Calculated properties

crystal & symmetry & system & method & nitrogen heat of solution [eV] & enthalpy of dissolution per N atom at saturation [eV] & N solute misfit volume ΔV [Å3] \\
\hline
Ta$_{5}$B$_{6}$ & #65 & isolated N solute atom & DFT-r2SCAN & 1.21 & 3.48 & 2.9 \\